{"formula": "hexafluoroacetylacetone (enol) adsorbed on hydroxylated β-Ga2O3(010), with 5.8 terminal OH and 5.8 bridging OH per nm²", "case": "associative (non-dissociative) adsorption at 0.73 nm⁻²", "xc": "r2SCAN+rVV10", "remark": "not checked against measurements", "adsorption energy (negative if bound) [eV]": -1.19}
{"formula": "Mg on Hf's site near the interface of amorphous HfO2 on amorphous InGaZn4O7", "case": "0.7 Å into the amorphous HfO2 from interface 1, at a site bonded to 5 O", "xc": "HSE06 hybrid DFT", "remark": "one site in one model; a metastable level; involves a charge at which the stack's own anions bond to each other; this method missed its lab check; includes rebonding", "vertical defect level above the valence band edge of amorphous InGaZn4O7, charge state +1 to 0 [eV]": 3.13, "ionic relaxation energy in charge state 0 after a vertical transition from charge state +1 [eV]": 1.90, "configuration coordinate displacement ΔQ for the +1/0 transition [amu^½ Å]": 17.9}